Calculated properties

Within DFT (r2SCAN), CaCd5Se6 (space group C2/m) is found to have a mean distance from the Cd site to its 6 nearest neighbours of 2.854 Å.
Within DFT-PBEsol, CdSnS (space group P21/m) is found to have a mean distance from the Cd site to its 6 nearest neighbours of 3.003 Å.
Within DFT-PBEsol, Cd2Ge2S3Te (space group Cm) is found to have a mean distance from the Cd site to its 6 nearest neighbours of 2.818 Å.
Within hybrid DFT (HSE06), Cd2O8SnTi2 (space group C2/m) is found to have a mean distance from the Cd site to its 6 nearest neighbours of 2.343 Å.